Computed values

Within optB88-vdW, C1 F1 La1 Y1 (space group R3m) (1/1 superlattice) is found to have an average volume per atom of 17.9 Å³ per atom.

Within GGA-PBEsol, Mg1 S3 Si1 (space group Cc) is found to have a formation energy of -0.91 eV atom⁻¹.

C1 Ta1 V1 (space group P3m1) was studied in GGA-PBE, where its formation energy equals -0.53 eV atom⁻¹.

Ir4Pd3Au3 (space group Pmmm) (1 + 1 superlattice) was studied in r²SCAN, where its density of states N(E) averaged over approximately EF ± 0.4 eV equals 1.212 states/eV per atom.

A 2D sheet of tantalum disulfide was studied in r²SCAN, where its density of states N(E) averaged over approximately EF ± 0.2 eV equals 0.724 states/eV per atom.

Within revPBE+D3(BJ), Br1 F2 La2 Sb1 (space group P4mm) (remark: doubtful: it includes the strain energy of another functional's geometry) is found to have a formation energy of -2.65 eV atom⁻¹.

S2 Se2 Sn1 Zr1 (space group C2) (1/1 superlattice) was studied in GGA-PBE (remark: doubtful), where its direction-averaged hole mass mh (harmonic mean) equals 1.887 m_e.

C1 Ge1 Pb4 Sn2 (space group P-4m2) (2/2 superlattice) was studied in PET-OMAD-S (machine-learned potential) (remark: doubtful: it relaxed to a cell whose proportions differ from the given one's by over 8%), where its formation energy equals 0.66 eV atom⁻¹.

Within GGA-PBEsol, Ag1 Au1 (space group P4/mmm) (1/1 superlattice) is found to have a calculated electronic band gap of 0.00 eV.

Within SevenNet-0 (machine-learned potential), delafossite ScAgO2 (space group R-3m) is found to have an average volume per atom of 14.2 Å³ per atom.

Within PBE+D3(BJ), a 2D sheet of As1 Br1 Zr1 (2L, θ = 180°, As atop Br) (remark: doubtful) is found to have an ionisation energy of 4.80 eV.

Within r²SCAN, Ti2TaNbRu4 (space group P4/mmm) is found to have a formation energy of -0.58 eV atom⁻¹.

A sheet of VS2 (two layers, turned 180°, S over V) was studied in LDA (remark: doubtful), where its work function φ equals 6.29 eV.

Br1 Cd2 Cl1 H2 O2 (space group P3m1) (3/3 superlattice) was studied in GGA-PBEsol, where its D_calc equals 5.049 g/cm³, its average nearest-neighbor distance equals 1.739 Å, its cell parameter a equals 3.697 Å, its c lattice constant equals 31.19 Å, its average distance from Cl to its 6 nearest neighbors equals 2.694 Å and its average distance from Br to its 6 nearest neighbors equals 2.786 Å.

A 2D sheet of Ga2 Se1 Te1 (parallel-stacked bilayer, Te on top of Se) was studied in LDA (remark: doubtful), where its E_vac − E_CBM equals 4.64 eV.

A 2D sheet of As1 Sb1 Se2 Te1 was studied in r²SCAN, where its calculated smallest direct gap equals 0.990 eV.

Al1 As1 Bi1 In1 (space group Pmm2) was studied in rSCAN (remark: doubtful: it includes the strain energy of another functional's geometry), where its formation energy equals -0.20 eV atom⁻¹.

Within r2SCAN+D3(BJ), a sheet of SnSSe (remark: doubtful) is found to have an E_vac − E_CBM of 5.33 eV.

Within r2SCAN+D3(BJ)-ATM, a 2D sheet of Ga1 In1 S1 Te1 (parallel-stacked bilayer, S on top of Ga) is found to have a calculated electronic band gap of 1.40 eV.

A 2D sheet of Bi1 Sc1 Se2 Te1 (bilayer, parallel stacking, Te above subsurface Se) was studied in LDA, where its bilayer E_bind per unit area equals 0.308 J m-2.

Fe2 Ru1 (space group Fmmm) was studied in GGA-PBE, where its formation energy equals 0.17 eV atom⁻¹.

Sn2Ge2TeSSe2 (space group Pm) (1 + 1 superlattice) was studied in rev-vdW-DF2, where its D_calc equals 5.616 g/cm³, its average nearest-neighbor distance equals 2.667 Å, its cell parameter a equals 4.459 Å, its b equals 4.069 Å, its c lattice constant equals 11.41 Å and its β (conventional cell) equals 90.15 degrees.

A sheet of In2SeS (two layers, turned 180°, Se over a hollow) was studied in LDA (remark: doubtful), where its ionisation energy equals 6.20 eV.

A 2D sheet of cobalt dioxide (parallel-stacked bilayer, O on top of Co) was studied in LDA, where its density of states N(E) averaged over approximately EF ± 0.2 eV equals 0.876 states/eV per atom, its spin polarization around the Fermi energy equals -51.83 % and its largest local magnetic moment (spin contribution) equals 0.622 Bohr magnetons.

MoSTe (space group R3m) was studied in LDA, where its formation energy equals -0.66 eV atom⁻¹.

A 2D sheet of Ge1 S1 Se1 was studied in PBE+D3(BJ) (remark: doubtful), where its ionisation energy equals 5.95 eV.

Within GGA-PBEsol, Mn3Fe3SnGe (space group P-6m2) (1 + 1 superlattice) is found to have a density of states N(E) averaged over approximately EF ± 0.4 eV of 0.948 states/eV per atom, a spin polarization around the Fermi energy of 10.88 % and a largest local magnetic moment (spin contribution) of 1.766 Bohr magnetons.

Within r2SCAN+rVV10, a 2D sheet of chromium diselenide (parallel-stacked bilayer with Se directly above non-interfacial Se) is found to have a magnetic moment of 0.76 μB/atom.

B1 Cd1 (space group P63/mmc) was studied in GGA-PBEsol, where its formation energy equals 0.56 eV atom⁻¹.

VMoSSeTe2 (space group P3m1) (2 + 2 superlattice) was studied in PBE+D3(BJ), where its calculated electronic band gap equals 0.00 eV.

Within PET-OMat-S (machine-learned potential), Co1 Cu1 Ni1 (space group P3m1) is found to have a formation energy of 0.05 eV atom⁻¹.

Within LDA, a 2D sheet of Se1 Te1 W1 is found to have a calculated smallest direct gap of 1.484 eV.